First-principles data

We ran DFT-PBEsol on tetragonal Ir4Pt2Al3Co3 in #139 and found that its B_0 is 253 GPa.
We ran rVV10 on a two-dimensional structure of orthorhombic TaTe5 in #63 (1-layer slab) and found that its DOS near E_F (about ±0.2 eV) is 0.472 states/eV per atom.
When a neutral Zn vacancy defect (VZn) (site 1 of 3) in orthorhombic Ba4PdZn3 in #25 (32-atom simulation cell) is calculated with DFT-HSE06, the DOS near E_F (about ±0.4 eV) is 0.732 states/eV per atom.
We ran HISS+SOC on the (010) surface of CsNa2H2F in Immm (11.5 Å film) and found that its ionisation energy is 4.80 eV.
When the (010) orthorhombic HfPtSi2 surface in #31 (slab thickness = 5.7 Å) is calculated with DFT (LDA) (remark: doubtful), the DOS near E_F (about ±0.2 eV) is 0.395 states/eV per atom.
We ran SevenNet-l3i5 (machine-learned potential) on the (110) monoclinic Hf5CN4 surface in #12 (slab thickness = 6.0 Å) and found that its surface energy σ is 2.31 J/m2.
When triclinic Rh9BiP5 in #1 (closely spaced dopants) is calculated with DFT-HSE06 (remark: doubtful: it includes the strain energy of another functional's geometry), the energy change ΔE on forming the pair from isolated defects is 0.784 eV.
We ran DD-PBE0 on Mg substituting for W in WO3 in P-421m (1 in 8) (remark: doubtful: the moment doesn't fit the electron count, so bands are partly filled on this k-mesh) and found that its theoretical widest DOS gap near the Fermi level E_F is 1.316 eV, its theoretical gap between the highest occupied and lowest unoccupied levels is 0.000 eV, its total spin magnetic moment of the cell is 3 μB and its max. atomic spin moment m_s is 1.264 μB. In experiments on undoped WO3 (phase not stated), the band gap is 2.8 eV (indirect, approximate).
We ran DFT-r2SCAN on Tl substituting for In in chalcopyrite CuInS2 in I-42d (6.25% Tl) and found that its theoretical widest DOS gap near the Fermi level E_F is 0.245 eV and its theoretical gap between the highest occupied and lowest unoccupied levels is 0.245 eV. Measurements on undoped CuInS2 (tetragonal, I-42d) find a band gap of 1.5 eV (direct).
When a slab model of the (110) surface of Co2Pt2NiAl (around 8 angstroms thick, outermost aluminum swapped out for titanium) is calculated with DFT-PBEsol, the mean NN distance is 2.445 Å, the thickness between the outermost atoms is 6.218 Å and the distance from a substituted site to the nearest host atom in the film is 2.397 Å.
We ran PET-OMat-S (machine-learned potential) on monoclinic Hf3ZrCo4Zn4 in #8 and found that its B_0 is 141 GPa.
We ran DFT-HSE06 on Hf2ZrN in Pnna (remark: doubtful: it includes the strain energy of another functional's geometry) and found that its heat of formation is -1.01 eV per atom.